r²SCAN-D4//ωB97X-D3(BJ) gives the gas-phase dissociation PMe2(SMe) → PMe(SMe) + CH3 (remark: not checked against measurements) a bond dissociation energy at 0 K of 2.59 eV.